ScCoCa$_3$O$_6$ in R-3c, #167
functional: r2SCAN, harmonic
mean force constant of Ca (r2SCAN): 131 N/m